Simulation summary

At the GW (G0W0@r²SCAN) level, a nitrogen dopant on an oxygen site (site 6 of 12) in gamma-CuMoO₄ (1 in every 24 substituted) shows a theoretical HOMO-LUMO gap of 1.212 eV. According to r2SCAN meta-GGA, a bromine dopant on a fluorine site in a sheet of CuF₃ (1 in every 24 substituted) (remark: doubtful: two programs disagree under PBEsol) has a theoretical HOMO-LUMO gap of 0.837 eV. According to r2SCAN meta-GGA, Ti substituting for V (site 1 of 3) in V3GaO8 [Cm] (16.7% Ti) (remark: doubtful: the cells may differ in a second way, such as a distortion that only some of them made, so their differences needn't come from the stated change) has a theoretical HOMO-LUMO gap of 0.332 eV. According to HSE06 hybrid DFT, a rubidium dopant on a barium site (site 2 of 2) in Ba₂MnO₃ [C2/c] (1 in every 8 substituted) (remark: not the ground state) has a theoretical HOMO-LUMO gap of 1.784 eV, a net spin magnetisation per cell of 19 μB and a maximum site-projected spin moment of 4.121 μB.